{"formula": "polar orthorhombic (Pca21) ZrO2 with N on 3.12% of the anion sites and F on 3.12% of the anion sites", "case": "relaxed lattice, Zr32O60N2F2 simulation cell", "xc": "r²SCAN+rVV10", "remark": "not checked against measurements", "Hill bulk modulus, BH [GPa]": 214, "shear modulus G (VRH) [GPa]": 108}